[r2SCAN meta-GGA] Li2LaCu2Si2 (R-3m, No. 166): density = 4.59 g/cm³, energy above competing phases = 20 meV/atom, cohesive energy = 3.90 eV/atom, states at Fermi level = 0.28 per eV per atom
[r2SCAN meta-GGA] CuThNTe (P4/nmm, No. 129): density = 8.93 g/cm³, energy above competing phases = 14 meV/atom, cohesive energy = 5.53 eV/atom
[r²SCAN+U] CoO2H (Pnnm), no spin: density = 5.61 g/cm³ [lab value: CoO2H (R-3m): density = 4.72 g/cm³]
[GGA-PBEsol] La2RuCu (Fm-3m, No. 225): density = 8.32 g/cm³, states at Fermi level = 0.69 per eV per atom
[r2SCAN meta-GGA] NaTbMo2O8 (I-4): density = 5.49 g/cm³
[r2SCAN meta-GGA] VO(AsO4) (P4/n, No. 85): density = 4.09 g/cm³, energy above competing phases = 6 meV/atom, cohesive energy = 4.97 eV/atom
[r2SCAN meta-GGA] KGaCl4 (Pnna, No. 52): density = 2.37 g/cm³, energy above competing phases = -55 meV/atom, cohesive energy = 3.22 eV/atom
[r2SCAN meta-GGA] ZrRuAs (P-62m, No. 189): density = 9.02 g/cm³, energy above competing phases = 7 meV/atom, cohesive energy = 5.90 eV/atom, states at Fermi level = 0.79 per eV per atom
[r2SCAN meta-GGA] ThVB4 (Cmmm, No. 65): density = 8.19 g/cm³, energy above competing phases = 0 meV/atom, cohesive energy = 6.61 eV/atom, states at Fermi level = 0.09 per eV per atom
[r2SCAN meta-GGA] BaNiRuP2 (I-4m2, No. 119): density = 6.25 g/cm³, energy above competing phases = 37 meV/atom, cohesive energy = 4.90 eV/atom, states at Fermi level = 0.61 per eV per atom
[r2SCAN meta-GGA] K2Pb2Si2O7 (P-3m1, No. 164): density = 5.19 g/cm³, energy above competing phases = -52 meV/atom, cohesive energy = 5.14 eV/atom
[vdW-DF-cx] Ga3AlSe4 (P3m1, No. 156): density = 4.65 g/cm³
[r²SCAN+rVV10] K3Pd2As4 (Amm2, No. 38): density = 3.80 g/cm³, energy above competing phases = 119 meV/atom, cohesive energy = 3.11 eV/atom, states at Fermi level = 0.54 per eV per atom
[r2SCAN meta-GGA] NaInO (Cmcm, No. 63): density = 4.97 g/cm³, energy above competing phases = 59 meV/atom, cohesive energy = 3.39 eV/atom, states at Fermi level = 0.10 per eV per atom
[r2SCAN meta-GGA] NaSbP2Se6 (P21, No. 4): density = 4.21 g/cm³, energy above competing phases = 10 meV/atom, cohesive energy = 2.95 eV/atom
[r2SCAN meta-GGA] LiInO2 (I41/amd, No. 141): density = 5.86 g/cm³, energy above competing phases = -44 meV/atom, cohesive energy = 4.36 eV/atom
[r²SCAN+rVV10] TlBi2Te2 (R-3m, No. 166): density = 8.47 g/cm³, energy above competing phases = 42 meV/atom, cohesive energy = 2.73 eV/atom
[r2SCAN meta-GGA] SrAu2Ga2 (P4/nmm, No. 129): density = 9.65 g/cm³, energy above competing phases = -21 meV/atom, cohesive energy = 3.50 eV/atom, states at Fermi level = 0.41 per eV per atom
[r²SCAN+rVV10] LuBeAlC2 (P3m1, No. 156): density = 7.08 g/cm³, cohesive energy = 6.05 eV/atom
[r²SCAN+rVV10] LiInSe2 (R-3m, No. 166): density = 5.45 g/cm³, energy above competing phases = 36 meV/atom, cohesive energy = 3.41 eV/atom [lab value: LiInSe2 (orthorhombic, Pna21): density = 4.47 g/cm³]
[r²SCAN+rVV10] Li2ZrTeO6 (R3): density = 5.14 g/cm³, energy above competing phases = -5 meV/atom, cohesive energy = 5.24 eV/atom
[GGA-PBEsol] Ni3Si8 (Pm-3m): density = 4.44 g/cm³, states at Fermi level = 0.29 per eV per atom
[r²SCAN+rVV10] Cs2KBiCl6 (R-3, No. 148): density = 3.49 g/cm³, energy above competing phases = 11 meV/atom, cohesive energy = 3.24 eV/atom
[r²SCAN+rVV10] BaMg2CoH8 (Pmmm, No. 47): density = 3.30 g/cm³, cohesive energy = 2.84 eV/atom, states at Fermi level = 0.146 per eV per atom